DFT results

Calculations on a W adatom on Ru(0001) with RPBE (remark: the same calculation in r2SCAN+rVV10 missed its lab check on metal adatoms) yield an adsorption energy from the free atom (negative if bound) of -6.315 eV.
With PBEsol, we obtain for a single Cu adatom on Cu(100) with Ta in a quarter of its top layer (remark: the same calculation in r2SCAN+rVV10 missed its lab check on metal adatoms; the adatom is partly embedded, or the surface buckles under it; the added element's arrangement is assumed) an adsorption energy from the free atom (negative if bound) of -4.428 eV.